SrCaTi$_{2}$O$_{6}$ in Fm$\bar{3}$m, No. 225
functional: PBEsol
remark: doubtful: the cell and its end members may not have kept one structure
energy of mixing from SrTiO3 and CaTiO3 in the Pm-3m structure: 2.327 meV/atom